Computed values

Crystal  Symmetry  Functional  E_f [eV per atom]
monoclinic NiHf4B  C2/m  r²SCAN  -0.4
orthorhombic InSbO3  Pnma  r²SCAN+rVV10  -1.6